Computed values

| Compound | System | Functional | Remark | Result |
|---|---|---|---|---|
| gaseous BCl(OMe)⁺ | singlet, cation of: chloro(methoxo)boron | ωB97X-D3(BJ) | - | q_Hirshfeld(B) 0.51 e; q_Hirshfeld(Cl) 0.21 e; charge on the MeO ligand from Hirshfeld population analysis 0.28 e |
| gaseous BS⁺ | triplet, cation of: boron monosulfide | ωB97X-D3(BJ) | - | q_Hirshfeld(B) 0.55 e; q_Hirshfeld(S) 0.45 e; Hirshfeld spin population ρ_spin(B) 1.07; Hirshfeld spin population ρ_spin(S) 0.93 |
| gaseous BCl⁻ | doublet, anion of: boron monochloride | ωB97X-D3(BJ) | more diffuse functions might bind the anion more; the ion is at best metastable | q_Hirshfeld(B) -0.65 e; q_Hirshfeld(Cl) -0.35 e; Hirshfeld spin population ρ_spin(B) 0.86; Hirshfeld spin population ρ_spin(Cl) 0.14 |
| gaseous BBrI2⁺ | doublet, rearranged, cation of: bromodiiodoborane | ωB97X-D3(BJ) | - | q_Hirshfeld(B) 0.09 e; q_Hirshfeld(Br) 0.15 e; net charge on each I atom from Hirshfeld population analysis 0.38 e; Hirshfeld spin population ρ_spin(B) 0.02; Hirshfeld spin population ρ_spin(Br) -0.01; per-atom I Hirshfeld spin population 0.49 |
| gaseous BCl3(SMe2)⁻ | doublet, in loosely held pieces, anion of: trichloro(dimethyl sulfide)boron | ωB97X-D3(BJ) | - | q_Hirshfeld(B) 0.02 e; least positive Hirshfeld partial charge among the chlorine atoms -0.24 e; most positive chlorine Hirshfeld atomic charge -0.23 e; Hirshfeld spin population ρ_spin(B) 0.00; per-atom Cl Hirshfeld spin population 0.00 |
| gaseous BMeEt⁻ | singlet, anion of: ethyl(methyl)boron | ωB97X-D3(BJ) | - | q_Hirshfeld(B) -0.36 e; Hirshfeld charge of the methyl ligand -0.28 e; total Hirshfeld charge of the C₂H₅ ligand -0.35 e |
| gaseous BMe2(OAc) | name: (acetato)dimethylborane | ωB97X-D3(BJ) | - | q_Hirshfeld(B) 0.17 e; sum of Hirshfeld atomic charges within each CH3 ligand -0.09 e; Hirshfeld charge on the acetato ligand 0.01 e |
| gaseous BMeBr2⁻ | doublet, anion of: dibromo(methyl)borane | ωB97X-D3(BJ) | - | q_Hirshfeld(B) -0.14 e; Hirshfeld charge of the methyl ligand -0.24 e; net charge on each Br atom from Hirshfeld population analysis -0.31 e; Hirshfeld spin population ρ_spin(B) 0.67; Hirshfeld spin population ρs(CH₃) 0.11; per-atom Br Hirshfeld spin population 0.11 |
| gaseous BBr3(thf)⁺ | doublet, cation of: tribromo(tetrahydrofuran)boron | ωB97X-D3(BJ) | - | q_Hirshfeld(B) 0.10 e; least positive Hirshfeld partial charge among the bromine atoms -0.01 e; most positive bromine Hirshfeld atomic charge 0.18 e; Hirshfeld charge on the tetrahydrofuran ligand 0.57 e; Hirshfeld spin population ρ_spin(B) 0.02; minimum Br atomic spin population (Hirshfeld) 0.00 |
| gaseous BMeCl⁻ | singlet, anion of: chloro(methyl)boron | ωB97X-D3(BJ) | - | q_Hirshfeld(B) -0.39 e; Hirshfeld charge of the methyl ligand -0.28 e; q_Hirshfeld(Cl) -0.33 e |
| gaseous BCpCl2⁻ | doublet, anion of: dichloro(cyclopentadienyl)borane | ωB97X-D3(BJ) | - | q_Hirshfeld(B) 0.03 e; Hirshfeld charge on the Cp ligand -0.56 e; least positive Hirshfeld partial charge among the chlorine atoms -0.25 e; most positive chlorine Hirshfeld atomic charge -0.22 e; Hirshfeld spin population ρ_spin(B) 0.14; Hirshfeld spin density on the cyclopentadienyl ligand 0.81 |
| gaseous BH(OH2) | name: aquahydridoboron | ωB97X-D3(BJ) | a structure keeps a stray imaginary mode; the neutral has a lower form | q_Hirshfeld(B) -0.23 e; Hirshfeld atomic charge of the terminal H on the B centre -0.11 e; Hirshfeld charge on the aqua ligand 0.33 e |
| gaseous BMe2(NEtMe) | name: (ethylmethylamino)dimethylborane | ωB97X-D3(BJ) | - | q_Hirshfeld(B) 0.16 e; sum of Hirshfeld atomic charges within each CH3 ligand -0.09 e; Hirshfeld partial charge on the ethylmethylamino group 0.01 e |
| gaseous BMe3 | name: trimethylborane | ωB97X-D3(BJ) | - | q_Hirshfeld(B) 0.20 e; sum of Hirshfeld atomic charges within each CH3 ligand -0.07 e |
| gaseous B(CF3)⁻ | doublet, anion of: (trifluoromethyl)boron | ωB97X-D3(BJ) | - | q_Hirshfeld(B) -0.56 e; Hirshfeld charge of the trifluoromethyl group -0.44 e; Hirshfeld spin population ρ_spin(B) 0.77; CF3 Hirshfeld spin population 0.23 |
| gaseous BBr3⁺ | doublet, cation of: boron tribromide | ωB97X-D3(BJ) | - | q_Hirshfeld(B) 0.15 e; least positive Hirshfeld partial charge among the bromine atoms 0.18 e; most positive bromine Hirshfeld atomic charge 0.34 e; Hirshfeld spin population ρ_spin(B) 0.02; minimum Br atomic spin population (Hirshfeld) 0.00; maximum Hirshfeld spin population on a single Br atom 0.49 |
| gaseous BF3(PMe3) | name: trifluoro(trimethylphosphine)boron | ωB97X-D3(BJ) | - | q_Hirshfeld(B) 0.16 e; net charge on each F atom from Hirshfeld population analysis -0.22 e; Hirshfeld charge on the trimethylphosphine ligand 0.50 e |
| gaseous BH(NH3)⁻ | doublet, in loosely held pieces, anion of: amminehydridoboron | ωB97X-D3(BJ) | the ion is at best metastable | q_Hirshfeld(B) -0.65 e; Hirshfeld spin population ρ_spin(B) 0.91 |
| gaseous BMe2(OSiMe3) | name: dimethyl(trimethylsiloxy)borane | ωB97X-D3(BJ) | - | q_Hirshfeld(B) 0.24 e; sum of Hirshfeld atomic charges within each CH3 ligand -0.07 e; Hirshfeld charge on the trimethylsiloxo ligand -0.10 e |
| gaseous BCl2(NCO)⁻ | doublet, anion of: dichloro(isocyanato)borane | ωB97X-D3(BJ) | - | q_Hirshfeld(B) -0.05 e; net charge on each Cl atom from Hirshfeld population analysis -0.27 e; Hirshfeld charge on the isocyanato ligand -0.41 e; Hirshfeld spin population ρ_spin(B) 0.62; per-atom Cl Hirshfeld spin population 0.10; Hirshfeld spin population on the isocyanato ligand 0.17 |
| gaseous BEt2Cl⁻ | doublet, anion of: chlorodiethylborane | ωB97X-D3(BJ) | the ion is at best metastable | q_Hirshfeld(B) -0.12 e; least positive Hirshfeld charge on one ethyl ligand -0.30 e; most positive Hirshfeld charge on one ethyl ligand -0.28 e; q_Hirshfeld(Cl) -0.29 e; Hirshfeld spin population ρ_spin(B) 0.62; lowest Hirshfeld spin population on one ethyl ligand 0.13 |
| gaseous BCl(OEt) | name: chloro(ethoxo)boron | ωB97X-D3(BJ) | - | q_Hirshfeld(B) 0.12 e; q_Hirshfeld(Cl) -0.09 e; ethoxide ligand charge (Hirshfeld) -0.04 e; Hirshfeld spin population ρ_spin(B) 0.73; Hirshfeld spin population ρ_spin(Cl) 0.14; Hirshfeld spin population on the ethoxy ligand 0.13 |
| gaseous BCl2I | name: dichloroiodoborane | ωB97X-D3(BJ) | - | q_Hirshfeld(B) 0.11 e; net charge on each Cl atom from Hirshfeld population analysis -0.05 e; q_Hirshfeld(I) -0.02 e |
| gaseous BH2(OEt)⁺ | doublet, cation of: ethoxyborane | ωB97X-D3(BJ) | - | q_Hirshfeld(B) 0.37 e; Hirshfeld charge on each terminal H atom bonded to the central B 0.09 e; ethoxide ligand charge (Hirshfeld) 0.46 e; Hirshfeld spin population ρ_spin(B) 0.11; Hirshfeld spin population ρ_spin of each single-atom H substituent on the central B 0.17; Hirshfeld spin population on the ethoxy ligand 0.55 |